DFT results

DFT-r2SCAN predicts that Mn3SnSb2 in P63/mmc has a volume per atom of 21.4 Å3/atom.